First-principles data

amorphous InGaZnO4 generated with a cooling rate of 3 K/ps, O atom (bonded to 1 In, 1 Ga and 2 Zn at 1.96 to 2.21 Å), non-defective cell, melt-quench realization 7 by r2SCAN with semicore states (remark: such values missed their lab check; a learned potential made the glass) => quadrupole coupling C_Q of ¹⁷O -2.28 MHz